Mg2Sc6N (111) surface [Fm-3m], thickness t = 20.9 Å | r²SCAN | work function: 4.02 eV
Mn (110) surface [Pm-3n], thickness t = 8.5 Å | SOGGA (remark: doubtful) | density of electronic states g(E) within roughly 0.2 eV on either side of the Fermi level: 1.549 states/eV per atom | spin polarization around the Fermi energy: 4.83 % | maximum atom-resolved spin moment: 2.878 μB
PbSn5Se5S [Cm] | GGA-PBEsol | volume: 26.2 Å3/atom
LaYMg4Cd2 [P4/mmm] | SevenNet-0 (machine-learned potential) | volume: 24.1 Å3/atom
BaMnWO6 [P312] | GGA-PBEsol | maximum atom-resolved spin moment: 2.522 μB
wurtzite MgTe [P63mc], Ir substituting for Mg, 2.78% Ir | HSE06 | a: 4.571 angstrom | c-axis length: 7.436 angstrom | average of the 4 shortest interatomic distances from the doping site: 2.671 angstrom | per-atom volume change ΔV/V0: -0.433 %
Ta2VRu5 [Pbam], point defect Ti_V, site fraction 1/4 | LDA (remark: doubtful: it includes the strain energy of another functional's geometry) | ΔE_sub: -0.68 eV
Mg4PdAl, (100) slab, approximately 10 Å thick, with In on the outermost Mg sites | rev-vdW-DF2 | density of electronic states g(E) within roughly 0.2 eV on either side of the Fermi level: 0.408 states/eV per atom